{"compound": "NiSi3P4", "space_group": "I-42m, #121", "system": "neutral nickel-on-silicon antisite (site 2 of 2), 32-atom cell, from the pure elements", "method": "DFT (PBEsol)", "formation energy E_f [eV]": 0.04}
{"compound": "Ga4AlSb5", "space_group": "Imm2", "system": "(100) surface, 4.3 Å film", "method": "DFT-LDA", "E_surf [J/m2]": 0.56}
{"compound": "Ta3NbC4", "space_group": "P-6m2, #187", "system": "chlorine at the carbon position (next to 5 Ta), 1 in 16", "method": "MACE-MPA-0 (machine-learned potential)", "ΔE_sub [eV]": 2.33}
{"compound": "IrO2", "space_group": "P42/mnm, #136", "system": "neutral native oxygen interstitial, 24-atom cell", "method": "DFT (PBE)", "density of electronic states g(E) within roughly 0.4 eV on either side of the Fermi level [states/eV per atom]": 0.480}
{"compound": "CSi3 (11-20)", "space_group": "R3m, #160", "system": "6.7 Å film", "method": "PET-OMAD-S (machine-learned potential)", "E_surf [J/m2]": 1.05}
{"compound": "BN", "space_group": "Fmm2, #42", "system": "atomically thin sheet, 3 layers", "method": "rev-vdW-DF2", "mean distance to the closest neighbouring atom [angstrom]": 1.449, "vertical distance between the top and bottom atoms [angstrom]": 6.618, "avg. interlayer spacing [angstrom]": 3.308}
{"compound": "Ga3Al3As2N4", "space_group": "Cm, #8", "method": "PET-OMAD-S (machine-learned potential)", "shear modulus (VRH average) [GPa]": 77.40, "E_Hill [GPa]": 194.7, "ω_max(Γ) of the simulation cell [1/cm]": 637.2, "E_mix (ref. GaAlN2 and GaAlAs2, both P3m1) [meV/atom]": 160.6, "Poisson's ratio (Voigt–Reuss–Hill average)": 0.258, "longitudinal wave velocity of the polycrystalline aggregate [km/s]": 6.931}
{"compound": "HfMoN2", "space_group": "Pnnm", "system": "(100) surface, 5.0 Å film", "method": "DFT (PBEsol)", "vacuum work function [eV]": 4.18}
{"compound": "CsKCd2Cl6", "space_group": "Fm-3m", "method": "HSE06@PBE", "computed band gap [eV]": 3.08}
{"compound": "YNbO4 (001)", "space_group": "P2/c, #13", "system": "10.6 Å film", "method": "DFT (PBE)", "EA [eV]": 3.74}
{"compound": "ZrTiSi4 (110)", "space_group": "F222, #22", "system": "6.4 Å film", "method": "r2SCAN meta-GGA", "density of electronic states g(E) within roughly 0.2 eV on either side of the Fermi level [states/eV per atom]": 0.476}
{"compound": "Ga6P3Sb2As", "space_group": "Pm, #6", "method": "MACE-MPA-0 (machine-learned potential)", "shear modulus (VRH average) [GPa]": 33.18, "E_Hill [GPa]": 84.48, "ω_max(Γ) of the simulation cell [1/cm]": 336.6, "E_mix (ref. Ga2PAs and Ga2PSb, both Pm) [meV/atom]": 8.670, "Poisson's ratio (Voigt–Reuss–Hill average)": 0.273, "empirical-model Hv [GPa]": 5.010}